Simulation summary

rev-vdW-DF2 gives the band of the antisymmetric C-H stretch of CH3 bonded to Si (4 modes per cell) at the reacting site after the step O-H* + SiMe3(NEt2) → O-SiMe2(NEt2)* + CH4 on OH-terminated amorphous SiO₂ (4.1 OH nm⁻²) (1.5 nm² surface cell) (remark: such values missed their lab check in r2SCAN+rVV10; one small patch, and a learned potential made the glass; the product may have lower forms) a harmonic freq. (intensity-weighted avg.) of 3016 cm-1.